α-CeAl3 by r2SCAN => interband ε2 (3 eV) 14, interband ε2 (5 eV) 8.7
platinum copper antimonide (Pt9CuSb2) in P4/mmm by r2SCAN => interband ε2 (3 eV) 20, interband ε2 (5 eV) 6.7
CaLa2Cu2 in P4/mbm by r2SCAN => interband ε2 (3 eV) 6.6, interband ε2 (5 eV) 5.4
intermetallic Sc8IrGa3 in P63mc by r2SCAN => interband ε2 (0.5 eV) 52, interband ε2 (0.75 eV) 38, interband ε2 (1 eV) 29, interband ε2 (1.25 eV) 33, interband ε2 (1.5 eV) 31, interband ε2 (2 eV) 20
intermetallic ZrNbAu in P4/nmm by r2SCAN => interband ε2 (3 eV) 21, interband ε2 (5 eV) 12
intermetallic La3Pd4Ga4 in Immm by r2SCAN => interband ε2 (0.5 eV) 87, interband ε2 (0.75 eV) 59, interband ε2 (1 eV) 37, interband ε2 (1.25 eV) 22, interband ε2 (1.5 eV) 15, interband ε2 (2 eV) 9.3
In3Se2S2 in C2/m by r2SCAN+rVV10 => interband ε2 (3 eV) 4.2, interband ε2 (5 eV) 9.0
Ca9Sb3N2 in P-3m1 by r2SCAN+rVV10 => interband ε2 (0.5 eV) 15, interband ε2 (0.75 eV) 5.8, interband ε2 (1 eV) 2.0, interband ε2 (1.25 eV) 2.2, interband ε2 (1.5 eV) 6.2, interband ε2 (2 eV) 3.4
intermetallic Sc2NiAu in P4/mmm by r2SCAN => interband ε2 (3 eV) 8.4, interband ε2 (5 eV) 10
NbTeSe2 in P2/m by r2SCAN+rVV10 => interband ε2 (3 eV) 5.6, interband ε2 (5 eV) 7.7
niobium platinum selenide (NbPtSe4) in Cm by r2SCAN+rVV10 => interband ε2 (0.5 eV) 38, interband ε2 (0.75 eV) 21, interband ε2 (1 eV) 7.8, interband ε2 (1.25 eV) 5.5, interband ε2 (1.5 eV) 8.3, interband ε2 (2 eV) 9.7
intermetallic MgPd2Zn2 in P4/mbm by r2SCAN => interband ε2 (0.5 eV) 40, interband ε2 (0.75 eV) 34, interband ε2 (1 eV) 21, interband ε2 (1.25 eV) 13, interband ε2 (1.5 eV) 11, interband ε2 (2 eV) 13
AuSb2 in Pa-3 by r2SCAN => interband ε2 (3 eV) 19, interband ε2 (5 eV) 5.2
intermetallic Mg3Cu2Ga in Fd-3m by r2SCAN => interband ε2 (3 eV) 11, interband ε2 (5 eV) 3.2
intermetallic Ca8Rh3Au2 in Cmmm by r2SCAN => interband ε2 (3 eV) 6.0, interband ε2 (5 eV) 5.2
B2 AuZn in Pm-3m by r2SCAN => interband ε2 (3 eV) 11, interband ε2 (5 eV) 3.6
Ba2Pt6SbP in C2/m by r2SCAN => interband ε2 (3 eV) 10, interband ε2 (5 eV) 5.3
intermetallic Ni2PtIn in I4/mmm by r2SCAN => interband ε2 (0.5 eV) 67, interband ε2 (0.75 eV) 70, interband ε2 (1 eV) 42, interband ε2 (1.25 eV) 35, interband ε2 (1.5 eV) 31, interband ε2 (2 eV) 17
Ti3Nb3Ge4 in Amm2 by r2SCAN => interband ε2 (3 eV) 15, interband ε2 (5 eV) 11
intermetallic LaNiPdGa in R3m by r2SCAN => interband ε2 (3 eV) 9.8, interband ε2 (5 eV) 5.9
strontium palladium arsenide (Sr2Pd21As6) in Fm-3m by r2SCAN => interband ε2 (3 eV) 10, interband ε2 (5 eV) 5.1
Y6C2O2N in C2/m by r2SCAN => interband ε2 (0.5 eV) 14, interband ε2 (0.75 eV) 13, interband ε2 (1 eV) 7.9, interband ε2 (1.25 eV) 6.0, interband ε2 (1.5 eV) 5.5, interband ε2 (2 eV) 6.5
intermetallic ScCrRu4Ga2 in P4/mmm by r2SCAN => interband ε2 (0.5 eV) 25, interband ε2 (0.75 eV) 28, interband ε2 (1 eV) 29, interband ε2 (1.25 eV) 47, interband ε2 (1.5 eV) 38, interband ε2 (2 eV) 28
europium silver silicide (Eu2AgSi3) in Fddd by r2SCAN => interband ε2 (3 eV) 12, interband ε2 (5 eV) 8.5